Computed values

compound & system & theory & remark & result \\
\hline
the reaction SiH3Cl* → SiH3* + Cl* on Si-terminated MnP-type RhSi(011) (axes b < a < c) precovered with 4.4 PF3 per nm² & 1.58 nm² cell & harmonic transition-state theory on optB88-vdW//rev-vdW-DF2 & the same calculation in rev-vdW-DF2 missed its lab check on clean surfaces' barriers; an adsorbed state may be short-lived & log10 k$_f$(200 °C) in s⁻¹ -4.0; log10 k$_f$(300 °C) in s⁻¹ -1.4; log10 k$_f$(400 °C) in s⁻¹ 0.4 \\
reaction chd* → cyclo[CH2CHCHCHCHCH]* + H* on Rh(111) precovered with 1.3 hfac per nm² & 1.57 nm² cell, chd: 1,3-cyclohexadiene, hfac: hexafluoroacetylacetonate & harmonic transition-state theory on RPBE//rev-vdW-DF2 & may be too fast, as any rise to the separated fragments isn't counted & log10 k$_f$(200 °C) in s⁻¹ 10.8; log10 k$_f$(300 °C) in s⁻¹ 11.3; log10 k$_f$(400 °C) in s⁻¹ 11.6 \\
Si$_2$Cl$_6$* → 2 SiCl$_3$* over Si-terminated tetragonal MoSi$_2$(112) bearing 4.8 Br atoms/nm² & supercell area of 1.24 nm² & harmonic transition-state theory on rev-vdW-DF2 & this method missed its lab check on clean surfaces' barriers; the surface itself rearranges; the layer rearranges into a higher form than its reference, and a lower one may exist; the barrier may be too low, as DFT didn't follow the whole path; DFT didn't follow the whole path; may be too fast, as any rise to the separated fragments isn't counted & log10 k$_f$(200 °C) in s⁻¹ -11.2; log10 k$_f$(300 °C) in s⁻¹ -7.1; log10 k$_f$(400 °C) in s⁻¹ -4.2; log10 of the reactive sticking probability at 300 °C, assuming no blocking by the layer -21.1 \\
dissociation of adsorbed HCN to adsorbed CH and N on Sc/Si-terminated ScSi(010) (unit cell with c < a < b) & - & harmonic transition-state theory on rev-vdW-DF2 & this method missed its lab check on barriers & log10 k$_f$(200 °C) in s⁻¹ 4.0; log10 k$_f$(300 °C) in s⁻¹ 5.5; log10 k$_f$(400 °C) in s⁻¹ 6.5; log10 of the fraction of gas-phase collisions with the surface that lead to reaction at 300 °C 0.0 \\
the reaction Al(C2H5)2* → Al(C2H5)* + C2H5* on Al/Cu-terminated θ-CuAl2(101) & - & harmonic transition-state theory on RPBE//rev-vdW-DF2 & - & log10 k$_f$(200 °C) in s⁻¹ 6.2; log10 k$_f$(300 °C) in s⁻¹ 7.2; log10 k$_f$(400 °C) in s⁻¹ 7.9; log₁₀(k_−1/s⁻¹), reverse step, per site with θ = 1 for each reacting adsorbate, T = 300 °C 5.5 \\
reaction NiCp(NO)* → Ni(NO)* + (Cp)* on Ni/Si-terminated NiSi(111) precovered with 1.9 (Cp) per nm² & supercell area of 1.54 nm² & harmonic transition-state theory on optB88-vdW//rev-vdW-DF2 & the same calculation in rev-vdW-DF2 missed its lab check on clean surfaces' barriers; the surface itself rearranges; only an estimate, as no saddle converged; may be too fast, as any rise to the separated fragments isn't counted & log10 k$_f$(200 °C) in s⁻¹ -1.9; log10 k$_f$(300 °C) in s⁻¹ 0.6; log10 k$_f$(400 °C) in s⁻¹ 2.3; log10 of the reactive sticking probability at 300 °C, assuming no blocking by the layer 0.0 \\
the reaction BH2I* → BHI* + H* on Mo(111) & - & harmonic transition-state theory on RPBE//rev-vdW-DF2 & the path may rise further; only an estimate, as no saddle converged; a reactant or product has no intact minimum; further bonds break past the saddle & log10 k$_f$(200 °C) in s⁻¹ 12.3; log10 k$_f$(300 °C) in s⁻¹ 12.3; log10 k$_f$(400 °C) in s⁻¹ 12.4; log10 of the fraction of gas-phase collisions with the surface that lead to reaction at 300 °C -2.2 \\
CCF* → CF* + C* on Ir(100) & - & harmonic transition-state theory on rev-vdW-DF2 & this method missed its lab check on barriers & log10 k$_f$(200 °C) in s⁻¹ 2.9; log10 k$_f$(300 °C) in s⁻¹ 4.7; log10 k$_f$(400 °C) in s⁻¹ 6.0; log₁₀(k_−1/s⁻¹), reverse step, per site with θ = 1 for each reacting adsorbate, T = 300 °C -2.8 \\